Simulation summary

revPBE+U run on Pb₂MgMoO₆ [C2/m] finished: effective mass of electrons = 1.11 m_0